First-principles data

## InAl3NP2As (space group Pm, monoclinic)
DFT (r2SCAN) results
nearest-neighbor distance averaged over Al atoms: 2.110 Å
nearest-neighbor distance averaged over In atoms: 2.242 Å